Simulation summary

## titanium-doped α-Ga2O3 (R-3c), 6.25% Ga-site substitution, 2.6×10²¹ cm⁻³, periodic neutral doping, host r2SCAN lattice, site symmetry 1, without spin-orbit coupling
HSE06 on r2SCAN geometries results
remark: not checked against measurements; another form is close in energy, and other methods may prefer it
computed mean energy of the majority-spin Ti d level in the gap above the valence band edge: 3.28 eV
computed E_min(Ti d, majority spin, gap) − E_VBM: 3.26 eV
computed upper edge of the majority-spin Ti d in-gap level relative to the VBM: 3.29 eV
percent occupancy of the majority-spin Ti d level in the forbidden gap: 100 %
Ti-projected weight of the spin-majority Ti d gap state: 86 %